Computed values

formula	space group	theory	calculated band gap [eV]
Li₃SO₄F	P4̄3m	r2SCAN meta-GGA	7.4